Mg2Ga2PN in Imma was studied in DFT-LDA, where its density of states within about 0.4 eV of the Fermi level equals 0.250 states/eV per atom. Within r²SCAN, Cd2Ca2SiGe in Imma (remark: doubtful) is found to have a density of states within about 0.4 eV of the Fermi level of 0.180 states/eV per atom. CuFe2Ca3O6 in C2/m was studied in PBEsol+SOC, where its density of states within about 0.4 eV of the Fermi level equals 0.431 states/eV per atom, its largest spin moment on one atom equals 2.871 μB and its largest orbital moment on one atom, in size equals 0.106 μB. Within HSE, AlZnYLa in Imm2 is found to have a density of states within about 0.4 eV of the Fermi level of 0.564 states/eV per atom. Within GGA-PBEsol, PdFeScZr in I4/mmm is found to have a density of states within about 0.4 eV of the Fermi level of 0.740 states/eV per atom, a spin polarisation near the Fermi level of 7.38 %, a shear modulus (Hill average) of 42.31 GPa, a Young's modulus (Hill average) of 115.6 GPa, a highest zone-centre vibration of the computed cell of 265.8 cm⁻¹ and a largest spin moment on one atom of 0.254 μB. L10 MnIr (+1.5% uniaxial strain along [001]) was studied in vdW-DF-C09, where its density of states within about 0.4 eV of the Fermi level equals 1.106 states/eV per atom and its largest spin moment on one atom equals 2.533 μB. BiVTi2 in P4/mmm was studied in OFR2, where its density of states within about 0.4 eV of the Fermi level equals 0.915 states/eV per atom. NiCoIr10 in I4/mmm was studied in r²SCAN, where its density of states within about 0.4 eV of the Fermi level equals 0.918 states/eV per atom, its spin polarisation near the Fermi level equals -0.07 % and its largest spin moment on one atom equals 2.121 μB. Pt2MgYSb2 in P-4m2 was studied in r²SCAN, where its density of states within about 0.4 eV of the Fermi level equals 0.315 states/eV per atom, its shear modulus (Hill average) equals 46.86 GPa, its Young's modulus (Hill average) equals 122.4 GPa, its highest zone-centre vibration of the computed cell equals 232.3 cm⁻¹, its energy of mixing from MgPtSb and YPtSb in the F-43m structure equals 37.40 meV/atom and its Poisson's ratio (Hill average) equals 0.306. AgPd2Pt2 in C2/m was studied in GAM, where its density of states within about 0.4 eV of the Fermi level equals 1.568 states/eV per atom. Within r2SCAN+SOC, Au2Ru2MoTa in Amm2 is found to have a density of states within about 0.4 eV of the Fermi level of 0.616 states/eV per atom. Within BLYP, RuNb2 in Fmmm is found to have a density of states within about 0.4 eV of the Fermi level of 0.946 states/eV per atom. In4NSbAs2 in Pm was studied in rMS-RPBEl, where its density of states within about 0.4 eV of the Fermi level equals 0.126 states/eV per atom. Bi2Sc4AsTe in Cmmm was studied in r2SCAN+SOC, where its density of states within about 0.4 eV of the Fermi level equals 0.404 states/eV per atom and its energy of mixing from Sc4Bi3Te and Sc4As3Te in the Cmmm structure equals 13.18 meV/atom. Mn2LaGe2N in Cmmm was studied in optB86b-vdW, where its density of states within about 0.4 eV of the Fermi level equals 0.690 states/eV per atom and its largest spin moment on one atom equals 2.147 μB. Zn2AuZr3 in P4/mmm was studied in GGA-PBEsol, where its density of states within about 0.4 eV of the Fermi level equals 0.800 states/eV per atom and its highest zone-centre vibration of the computed cell equals 246.6 cm⁻¹. Within r²SCAN, V8NiPd3 in C2/m is found to have a density of states within about 0.4 eV of the Fermi level of 0.999 states/eV per atom, a highest zone-centre vibration of the computed cell of 307.7 cm⁻¹ and an energy of mixing from V2Pd and V2Ni in the Fmmm structure of 8.373 meV/atom. Within rev-vdW-DF2+SOC, SrNiO3 (strontium nickelate) in Pm-3m is found to have a density of states within about 0.4 eV of the Fermi level of 1.057 states/eV per atom, a largest spin moment on one atom of 0.432 μB and a largest orbital moment on one atom, in size of 0.081 μB. Within HSE12, Co6Zn3Si2Ge in Cmmm (+2% biaxial strain in the (001) plane, other dimensions held) is found to have a density of states within about 0.4 eV of the Fermi level of 0.295 states/eV per atom, an energy relative to the unstrained cell of 12.92 meV/atom and a mean in-plane stress, positive in tension of 9.010 GPa. osbornite (titanium mononitride) was studied in r²SCAN, where its density of states within about 0.4 eV of the Fermi level equals 0.405 states/eV per atom. Pd3Ni3Na4 in Cm was studied in HSE, where its density of states within about 0.4 eV of the Fermi level equals 0.231 states/eV per atom, its spin polarisation near the Fermi level equals -11.09 % and its largest spin moment on one atom equals 1.043 μB. Within rSCAN, Ru in Fm-3m is found to have a density of states within about 0.4 eV of the Fermi level of 1.073 states/eV per atom. TaCu2 in I4/mmm was studied in HSE, where its density of states within about 0.4 eV of the Fermi level equals 0.593 states/eV per atom and its highest zone-centre vibration of the computed cell equals 217.5 cm⁻¹. Within r²SCAN, Nb2TaN3 in P4/mmm is found to have a density of states within about 0.4 eV of the Fermi level of 0.651 states/eV per atom and a highest zone-centre vibration of the computed cell of 673.9 cm⁻¹.